Simulation summary

* MgZn5CdS7 (Cm): r²SCAN+rVV10 mean electron effective mass 0.20 electron masses
* CsRbThSrS4 (P2/m): r²SCAN+SOC mean electron effective mass 0.68 electron masses
* Li3SbS3Te (R3m): GGA-PBEsol mean electron effective mass 0.59 electron masses
* Mg3CdHg2Se2Te4 (P1): r²SCAN mean electron effective mass 0.13 electron masses
* BaLuAgSe3 (Cmcm): GAM mean electron effective mass 0.63 electron masses
* BiSe2S3F (P1): HSE06+D3(BJ) (remark: doubtful) mean electron effective mass 0.53 electron masses
* YIrH6 (R-3m): DFT-LDA mean electron effective mass 0.49 electron masses
* Sr3CaS2O2 (Cmmm): r²SCAN+D3(BJ)-ATM mean electron effective mass 0.43 electron masses
* LuCuSnS3 (P21/m): r²SCAN mean electron effective mass 0.51 electron masses
* La6MoO12 (R-3): r²SCAN (remark: doubtful) mean electron effective mass 5.52 electron masses
* Cs3ReO4 (I-42m): GGA-PBEsol (remark: doubtful) mean electron effective mass 0.94 electron masses
* K2Na2GeO4 (C2/m): DFT-LDA mean electron effective mass 0.30 electron masses